Simulation summary

When β-mercury sulfide in F-43m, no. 216 is calculated with GGA-PBEsol, the average lattice thermal conductivity at 300 K is 1.650 W/m·K and the isotropic average of the lattice thermal conductivity tensor at 300 K in the absence of isotopic disorder is 1.655 W/m·K.

When Al3P2As in P-4m2, no. 115 (pressurized to 3 GPa) is calculated with PET-OMat-S+D3(BJ) (machine-learned potential), the average lattice thermal conductivity at 300 K is 34.93 W/m·K, the phonon thermal conductivity κ_ph in the plane normal to c at 300 K is 40.23 W/m·K, the κ_ph ∥ c at 300 K is 24.33 W/m·K and the isotropic average of the lattice thermal conductivity tensor at 300 K in the absence of isotopic disorder is 34.93 W/m·K.

We ran PET-MAD-S 1.6 (machine-learned potential) on ordered Sn0.5Ge0.5 in P63mc, no. 186 (remark: metallic, and in good metals electrons carry most of the heat; the lattice part leaves out scattering by electrons, so may be too high) and found that its average lattice thermal conductivity at 300 K is 22.00 W/m·K, its phonon thermal conductivity κ_ph in the plane normal to c at 300 K is 22.65 W/m·K, its κ_ph ∥ c at 300 K is 20.68 W/m·K and its isotropic average of the lattice thermal conductivity tensor at 300 K in the absence of isotopic disorder is 23.50 W/m·K.

We ran PET-MAD-S 1.6+D3(BJ) (machine-learned potential) on Mg2SrP2 in P-3m1, no. 164 (+2.4% uniaxial deformation along [0001]) and found that its average lattice thermal conductivity at 300 K is 6.881 W/m·K, its phonon thermal conductivity κ_ph in the plane normal to c at 300 K is 7.442 W/m·K, its κ_ph ∥ c at 300 K is 5.758 W/m·K and its isotropic average of the lattice thermal conductivity tensor at 300 K in the absence of isotopic disorder is 6.984 W/m·K.